Task: estimate the GGA-PBE result for tetragonal Cs2RbBr3 (space group I4/mmm) (in the Cs2RbCl3 lattice).
Answer: mean nearest-neighbour (NN) spacing 3.432 Å and Br-site bond length averaged over the 6 nearest neighbours 3.483 Å

Q: What does rev-vdW-DF2 give for trigonal In2Ge2O5 (space group P-3m1) (in the Sc2Ge2O5 lattice)?
A: The mean nearest-neighbour (NN) spacing is 2.228 Å and the In-site bond length averaged over the 3 nearest neighbours is 2.064 Å.